{"formula": "Rb3KNa2Li2Te4", "sg": "Fmm2", "xc": "WC", "remark": "doubtful: it includes the strain energy of another functional's geometry", "mixing energy relative to K₂NaLiTe₂ and Rb₂NaLiTe₂ in the P4̄m2 structure [meV atom⁻¹]": 1.613}
{"formula": "intermetallic USn₃ (111) surface", "sg": "Pm3̄m", "case": "5.2 Å film", "xc": "HSE06", "remark": "not the ground state", "work function Φ [eV]": 4.0}
{"formula": "BiZnK₂Cs₂Sb", "sg": "R3m", "xc": "PBEsol", "E_f [eV per atom]": -0.4}
{"formula": "VSe₂ (vanadium selenide)", "case": "chlorine substitutional on selenium in a sheet, 1 in 24", "xc": "PBEsol", "work function Φ [eV]": 5.4}
{"formula": "LuPdSn", "sg": "P31m", "case": "Sc substituting for Lu, 1 in 9", "xc": "PBEsol", "electronic DOS in a window of about ±0.4 eV centered on the Fermi energy [states/eV per atom]": 0.358}
{"formula": "intermetallic Rh₃NiGa₂", "sg": "P4/mmm", "xc": "PBEsol", "magnetic moment [μ_B/atom]": 0.2}
{"formula": "NbS2Br2", "sg": "C2/m", "case": "sheet, 1 layer", "xc": "MVS", "electron affinity [eV]": 4.0}
{"formula": "intermetallic TiNi₂Sn", "sg": "Fm3̄m", "case": "hafnium substitutional on titanium, 1 in 8", "xc": "PBEsol", "electronic DOS in a window of about ±0.4 eV centered on the Fermi energy [states/eV per atom]": 0.646}
{"formula": "Na8Cu5O10", "sg": "Cm", "case": "neutral Na vacancy (site 4 of 5), 46-atom cell, from the pure elements", "xc": "HSE06", "remark": "doubtful: it includes the strain energy of another functional's geometry", "defect formation enthalpy ΔH_f [eV]": 2.2}
{"formula": "TlCdInBr₆ (thallium cadmium indium bromide)", "sg": "P312", "case": "(112̄0) surface, 10.5 Å film", "xc": "SG4", "electron affinity [eV]": 3.9}
{"formula": "Sr3CaPd4P4", "sg": "Pmm2", "xc": "r2SCAN", "bulk modulus [GPa]": 82}
{"formula": "Pb2HfNbO6", "sg": "I4mm", "case": "neutral O vacancy (site 3 of 3), 30-atom cell, from the pure elements", "xc": "r2SCAN", "defect formation enthalpy ΔH_f [eV]": 5.0}